Formula & Symmetry & Theory & Remark & Bulk modulus [GPa] \\
\hline
Au$_{2}$Cu$_{3}$ & Fdd2, no. 43 & PET-OMAD-S (machine-learned potential) & - & 155 \\
Sr$_{4}$Ag$_{3}$Ga & Pmm2, no. 25 & r2SCAN & - & 30 \\
SnCd$_{2}$STe$_{2}$ & P$\bar{3}$m1, no. 164 & PET-OMat-S (machine-learned potential) & - & 49 \\
Na$_{2}$Li$_{2}$TaO$_{4}$ & C2/m, no. 12 & PET-OMat-S (machine-learned potential) & - & 62 \\
PtCuAl3 & Imm2 & PET-OMat-S (machine-learned potential) & - & 122 \\
VCr2GaB4 & Pmmm & r2SCAN & - & 258 \\
Co$_{3}$CuO & Pm$\bar{3}$m, no. 221 & PBEsol & - & 214 \\
TiFeNiAl & F$\bar{4}$3m, no. 216 & r2SCAN & doubtful & 171 \\